clean Ge(001)-2×1, reaction SiHCl3(g) → SiCl3* + H* (dissociative adsorption) at the two atoms of one dimer (bare Ge and bare Ge), 2.56 nm² cell | r2SCAN+rVV10 | Si-Ge internuclear distance across the new bond in the optimized product structure 2.37 Å | H-Ge internuclear distance across the new bond in the optimized product structure 1.54 Å
H-covered Si(001)-(2×1) with rebonded SB step edges, apart from the reacting sites, reaction Si2H6(g) → Si2H5* + H* (dissociative adsorption; Si2H5 goes to the Ge atom and H to the Si atom) at two neighbouring rebonded atoms at a step's foot (bare Si and bare Ge), in-plane supercell area 4.73 nm² | r2SCAN+rVV10 | Si-Ge internuclear distance across the new bond in the optimized product structure 2.39 Å | H-Si internuclear distance across the new bond in the optimized product structure 1.49 Å
strained Si₀.₇₅Ge₀.₂₅(001)-(2×1):H, lattice-matched in plane to Si (−1.0%), with the reaction site excluded from the H coverage, reaction SiHCl3(g) → SiHCl2* + Cl* (dissociative adsorption) at the two atoms of one dimer (bare Ge and bare Ge), in-plane supercell area 2.36 nm² | r2SCAN+rVV10 (remark: one random arrangement of the alloy) | Si-Ge internuclear distance across the new bond in the optimized product structure 2.37 Å | Cl-Ge internuclear distance across the new bond in the optimized product structure 2.19 Å